DFT (r2SCAN) predicts that Al$_3$Ca$_4$Ge [Pmm2] has a 450 nm reflectance of 44 %, a 550 nm reflectance of 45 %, a 633 nm reflectance of 56 % and a 650 nm reflectance of 55 %. DFT (r2SCAN) gives Pt$_3$RhSc$_2$Si$_4$ [P-4m2] a 450 nm reflectance of 46 %, a 550 nm reflectance of 46 %, a 633 nm reflectance of 47 % and a 650 nm reflectance of 47 %. DFT (r2SCAN) gives CoRhSnZn [F-43m] a 450 nm reflectance of 45 %, a 550 nm reflectance of 54 %, a 633 nm reflectance of 56 % and a 650 nm reflectance of 57 %. DFT (r2SCAN) predicts that Ca2In3Ga2 [C2/m] has a 450 nm reflectance of 65 %, a 550 nm reflectance of 68 %, a 633 nm reflectance of 69 % and a 650 nm reflectance of 69 %. DFT (r2SCAN) gives Co$_2$Mn [Cmmm] a 450 nm reflectance of 51 %, a 550 nm reflectance of 53 %, a 633 nm reflectance of 58 % and a 650 nm reflectance of 59 %. DFT (r2SCAN) gives Ga$_5$IrSc [P4/mmm] a 450 nm reflectance of 51 %, a 550 nm reflectance of 55 %, a 633 nm reflectance of 56 % and a 650 nm reflectance of 56 %. DFT (r2SCAN) gives Au$_2$BPd$_8$ [Imm2] a 450 nm reflectance of 56 %, a 550 nm reflectance of 59 %, a 633 nm reflectance of 60 % and a 650 nm reflectance of 61 %. DFT (r2SCAN) gives AuIn$_2$Sr [P2$_1$/m] a 450 nm reflectance of 61 %, a 550 nm reflectance of 63 %, a 633 nm reflectance of 61 % and a 650 nm reflectance of 61 %.